{"compound": "CdSbAs (001)", "space_group": "C2, no. 5", "method": "r²SCAN+rVV10", "surface formation energy [J/m^2]": 0.53}
{"compound": "PbSb₂O₆ (0001)", "space_group": "P3̄1m, no. 162", "method": "r2SCAN", "remark": "may be polar", "surface formation energy [J/m^2]": 1.51}